Computed values

DFT (r2SCAN) gives Y substituting for Hf at the (110) twin boundary in monoclinic HfO2 (most stable site, charge -1, one solute atom per 1.15 nm²) (remark: no finite-size charge correction) a shortest Y-O distance from the solute of 2.20 Å, a Bader charge of the Y solute of 2.27 e and a Voronoi volume of the Y solute of 11.0 Å³.